First-principles data

At the r2SCAN level, the O-site F dopant in amorphous InGaZnO (In/Ga/Zn = 3/1/1) (at an O site originally bonded to In at 2.06 Å, In at 2.06 Å, In at 2.17 Å) (remark: a learned potential made the glass; not checked against measurements; one site in one model; in a larger cell the conduction band may take its electrons) shows an E$_{CBM}$ - E(-/+) of -0.53 eV.

At the DD-PBE0 level, substitutional N at the O site in low-density amorphous InGaZnO$_{4}$ (ρ = 5.24 g/cm³) (at an O site originally bonded to Ga at 1.83 Å, Zn at 1.98 Å, In at 2.05 Å) (remark: a learned potential made the glass; not checked against measurements, and a related check on crystals missed; one site in one model) shows an E$_{CBM}$ - E(-/+) of 1.96 eV and an E(-/+) - E$_{VBM}$ of 1.76 eV.

At the HSE06 (relaxed in HSE06) level, interstitial H in amorphous Ga2O3 (180-atom sample no. 3) (remark: a learned potential made the glass; not checked against measurements; the RPA puts such levels lower in energy) shows an E$_{CBM}$ − ε(+1/-1) for the lowest-energy site at each q (hydride only at q = -1) of -0.25 eV and an E$_{C}$ − ε(+1/-1) with each charge state at its lowest-energy site of -0.12 eV.

According to DD-PBE0, O_i defect in amorphous In-Ga oxide, cation ratio In:Ga = 1:2 (at a site where it rests at charge 0 as a peroxide ion, with O bonded to Ga at 2.01 Å, Ga at 2.10 Å, In at 2.45 Å, and O bonded to Ga at 1.94 Å, In at 2.33 Å) (remark: a learned potential made the glass; not checked against measurements, and a related check on crystals missed; one site in one model) has an E$_{CBM}$ - E(2-/0) of 1.60 eV and an E(2-/0) - E$_{VBM}$ of 2.40 eV.

At the r2SCAN level, N on O's site in amorphous Ga-Zn oxide (Ga:Zn = 1:5) (at an O site originally bonded to Ga at 1.81 Å, Zn at 1.86 Å, Zn at 1.92 Å) (remark: a learned potential made the glass; not checked against measurements, and a related check on crystals missed; a single hole may be bound too weakly; one site in one model; includes a lasting rearrangement of the glass) shows an E$_{CBM}$ - E(0/+) of 0.26 eV and an E(0/+) - E$_{VBM}$ of 1.06 eV.

According to r2SCAN, an interstitial O$_{2}$ molecule in amorphous In-Ga-Zn oxide (In:Ga:Zn = 1:4:1) (at a site beside a void where it rests at charge 0 as a triplet O2 molecule, with O bonded to no metal, and O bonded to In at 2.62 Å) (remark: a learned potential made the glass; not checked against measurements, and a related check on crystals missed; one site in one model; includes a lasting rearrangement of the glass) has an E$_{CBM}$ - E(2-/0) of 0.83 eV and an E$_{CBM}$ - E(-/0) of 1.01 eV.

According to HISS, O_i defect in amorphous In-Ga oxide, cation ratio In:Ga = 1:5 (at a site where it rests at charge 0 as a peroxide ion, with O bonded to Ga at 1.97 Å, Ga at 2.01 Å, and O bonded to Ga at 1.95 Å, In at 2.23 Å) (remark: a learned potential made the glass; not checked against measurements, and a related check on crystals missed; one site in one model) has an E$_{CBM}$ - E(2-/0) of 1.47 eV and an E(2-/0) - E$_{VBM}$ of 2.71 eV.

At the HSE06 level, O_i defect in amorphous In-Ga oxide, cation ratio In:Ga = 1:1 (at a site where it rests at charge 0 as a peroxide ion, with O bonded to Ga at 1.92 Å, Ga at 2.08 Å, In at 2.56 Å, and O bonded to Ga at 2.07 Å, In at 2.12 Å) (remark: a learned potential made the glass; not checked against measurements, and a related check on crystals missed; a single hole may be bound too weakly; one site in one model) shows an E$_{CBM}$ - E(-/0) of 0.55 eV, an E$_{CBM}$ - E(2-/-) of 0.87 eV, an E(-/0) - E$_{VBM}$ of 2.29 eV and an E(2-/-) - E$_{VBM}$ of 1.97 eV.